DFT-LDA predicts that cubic ReO3 has a mean Fermi velocity of 9.122 10⁵ m/s.
GGA-PBEsol gives simple cubic Ge [Pm-3m] (remark: doubtful) a mean Fermi velocity of 14.26 10⁵ m/s.
GGA-PBEsol gives InGaNSb [R3m] (remark: doubtful) a mean Fermi velocity of 4.472 10⁵ m/s.
PBE+D3(BJ) gives PtTe2 [P-3m1] (at 1.5 GPa) (remark: doubtful) a mean Fermi velocity of 5.980 10⁵ m/s and a resistivity times mean free path, ρλ (along c) of 17.51 10⁻¹⁶ Ω m².
r2SCAN+rVV10 gives PbTiCSn [Pmm2] (remark: doubtful) a mean Fermi velocity of 4.510 10⁵ m/s.
GGA-PBE predicts that NiCoO2 [R-3m] has a mean Fermi velocity of 2.553 10⁵ m/s.
GGA-PBEsol predicts that Ru2GeSi [P4/mmm] (+1% biaxial strain in the (110) plane) (remark: doubtful) has a mean Fermi velocity of 7.612 10⁵ m/s.
MS2 gives Ag3Pt [Pm-3m] (+1.5% biaxial strain in the (001) plane) a mean Fermi velocity of 8.460 10⁵ m/s.